First-principles data

formula  functional  remark  hopping diffusion barrier in the easiest direction [eV]
isolated Ti(ads) on biaxially strained Cu(100) (ε = −3%, compressive)  r2SCAN+rVV10  not checked against measurements  0.343